Calculated properties

| compound | space group | method | E_f [eV atom⁻¹] | lab value |
|---|---|---|---|---|
| calcium boride | Pm-3m, No. 221 | DFT-r2SCAN | -0.5 | formation enthalpy = -28.6 kcal/mol, or -0.177 eV/atom (298 K) |
| RbH3Cl4 | R-3c | DFT-r2SCAN | -1.0 | - |
| Pb2RhF7 | P21/c | DFT-r2SCAN | -2.3 | - |
| silver potassium carbonate | Pcca, No. 54 | DFT-r2SCAN | -1.4 | - |
| V5Nd4Si4O22 | P-1, No. 2 | r²SCAN+U | -3.2 | - |
| Co2YTlCl8 | R-3, No. 148 | r²SCAN+U+rVV10 | -1.5 | - |
| Zr2ScSb | Cmcm, No. 63 | DFT-r2SCAN | -0.6 | - |
| ScCaNaBr6 | P-31c, No. 163 | r²SCAN+rVV10 | -2.0 | - |
| C19H15NOS2 | P21, No. 4 | r²SCAN+rVV10 | 0.0 | - |
| AuTmGe | P63mc, No. 186 | DFT-r2SCAN | -0.9 | - |
| Al2Cu3Y | P6/mmm, No. 191 | DFT-r2SCAN | -0.4 | - |
| BSeF | R3m, No. 160 | r²SCAN+rVV10 | -1.4 | - |
| CaSrPI | R3m, No. 160 | r²SCAN+rVV10 | -1.7 | - |
| RbAcS2O8 | P-1, No. 2 | DFT-r2SCAN | -2.3 | - |
| PtCs2Br2Cl2 | Pmm2, No. 25 | r²SCAN+rVV10 | -1.5 | - |
| VAmO4 | Fddd, No. 70 | DFT-r2SCAN | -3.0 | - |
| C14H15NO | Pc, No. 7 | r²SCAN+rVV10 | -0.1 | - |
| Eu2SiO4(CO3) | P-1 | DFT-r2SCAN | -2.8 | - |
| YBiP2O8 | I-4m2, No. 119 | DFT-r2SCAN | -2.7 | - |
| C22H12N6NiS4 | P-1, No. 2 | r²SCAN+rVV10 | 0.1 | - |
| ZnRu2Nb | Fm-3m, No. 225 | DFT-r2SCAN | -0.3 | - |
| Tl3Cu2O4 | C2/c | DFT-r2SCAN | -0.7 | - |
| Mn2TlS4 | P2/m, No. 10 | DFT-r2SCAN | -0.8 | - |
| Ba4PbBr10 | Immm | r²SCAN+rVV10 | -2.2 | - |
| Al(NH3)3Cl3 | P-1 | r²SCAN+rVV10 | -0.9 | Al(NH3)3Cl3 (phase not stated): formation enthalpy = -283 kcal/mol (298 K) |
| K3NiO2 | P42/mnm | DFT-r2SCAN | -1.2 | - |
| PtPd3Ge4 | Pm, No. 6 | DFT-r2SCAN | -0.4 | - |
| Li6FeN4 | P42/nmc | DFT-r2SCAN | -0.5 | - |
| SrPt2SnSi | P4/nmm | DFT-r2SCAN | -0.9 | - |
| TiRbIO6 | P312, No. 149 | DFT-r2SCAN | -1.6 | - |
| Ag5ClF4 | I4/m, No. 87 | DFT-r2SCAN | -1.0 | - |
| Mn4GaC2 | Cmcm | DFT-r2SCAN | -0.1 | - |